We ran r²SCAN+rVV10 on Na2CoGaO4 (C2/m) and found that its energy of formation is -1.9 eV per atom. We ran PBEsol on a (11-20)-oriented ordered In0.4Ga0.2Al0.4P surface (R3m) (6.0 Å film) and found that its ionization potential is 5.5 eV.